At the r²SCAN + harmonic transition-state theory level, an O vacancy near the interface of Al2O3 on Ge(001) (6.0 Å into the amorphous Al2O3 from interface 1, the upper (001) face of Ge against Al2O3, total charge +1, reaction: H in the O vacancy → the vacancy + H on a nearby anion) (remark: one path at one site in one model; a route with other bond changes is lower; only H's modes are counted; no tunnelling; not checked against measurements) shows a forward kinetic isotope effect, kH/kD, at 125 °C of 1.7, a forward kinetic isotope effect, kH/kD, at 400 °C of 1.5, a kinetic isotope effect on the reverse rate constant, kH/kD, at 125 °C of 4.9 and a kinetic isotope effect on the reverse rate constant, kH/kD, at 400 °C of 2.7. According to r²SCAN + harmonic transition-state theory, a threefold-coordinated N with a dangling bond (bonded to two Si and one Ga) near Si3N4/Al0.25Ga0.75N interfaces on polar Al0.25Ga0.75N faces (1.5 Å into the amorphous Si3N4 from interface 1, the metal face, (0001), of Al0.25Ga0.75N against Si3N4, total charge 0, reaction: N-H → bare N + H on a nearby anion) (remark: one path at one site in one model; only H's modes are counted; no tunnelling; not checked against measurements) has a forward kinetic isotope effect, kH/kD, at 125 °C of 3.6, a forward kinetic isotope effect, kH/kD, at 400 °C of 2.2, a kinetic isotope effect on the reverse rate constant, kH/kD, at 125 °C of 3.5 and a kinetic isotope effect on the reverse rate constant, kH/kD, at 400 °C of 2.3. According to r²SCAN + harmonic transition-state theory, a silicon dangling bond with three oxygen back bonds near the interface between SiO2 and Si(001) (model 2) (2.6 Å into the amorphous SiO2 from interface 1, total charge 0, reaction: Si-Cl + H2O → Si-OH + HCl) (remark: one path at one site in one model; only H's modes are counted, with one too many at the saddle; no tunnelling; not checked against measurements) has a forward kinetic isotope effect, kH/kD, at 125 °C of 1.1, a forward kinetic isotope effect, kH/kD, at 400 °C of 1.1, a kinetic isotope effect on the reverse rate constant, kH/kD, at 125 °C of 0.5 and a kinetic isotope effect on the reverse rate constant, kH/kD, at 400 °C of 0.7. At the r²SCAN + harmonic transition-state theory level, an intact Si–O bond close to the SiO2/polar-face 4H-SiC interface in model 3 (0.2 Å into the amorphous SiO2 from interface 1, the Si face, (0001), of 4H-SiC against SiO2, total charge 0, reaction: Si-O + HF → Si-F + H-O) (remark: one path at one site in one model; only H's modes are counted, with one too many at the saddle; no tunnelling; not checked against measurements) shows a forward kinetic isotope effect, kH/kD, at 125 °C of 0.9, a forward kinetic isotope effect, kH/kD, at 400 °C of 0.9, a kinetic isotope effect on the reverse rate constant, kH/kD, at 125 °C of 1.0 and a kinetic isotope effect on the reverse rate constant, kH/kD, at 400 °C of 1.0.